When the CH₃CH₂CH₃ adsorbate on Cu(111) is calculated with rev-vdW-DF2, the C-C bond length of the adsorbed species is 1.52 angstrom.

We ran rev-vdW-DF2 on Al(C₂H₅)Br on Al-terminated Al₃Ta(110) and found that its C-C bond length of the adsorbed species is 1.54 angstrom.